- cubic Li3Tl (space group Fm-3m), +1% biaxial strain parallel to (111), zero out-of-plane strain: PET-OMAD-S (machine-learned potential) (remark: without LO-TO splitting) highest phonon wavenumber at q = 0 (without LO–TO splitting) 342 cm-1